DFT results

We ran revPBE+D3 on chalcopyrite MgSiP2 (No. 122) and found that its E_f is -0.41 eV per atom.
When orthorhombic barium magnesium fluoride (BaMgF4) (No. 36) is calculated with PBEsol, Reuss's bound, as under hydrostatic pressure, the bulk elastic modulus is 57 GPa. In experiments on BaMgF4 (Cmc21), the bulk modulus is 60.65 GPa (orthorhombic, 293 K, adiabatic, Hill average of single-crystal constants, ultrasonic pulse).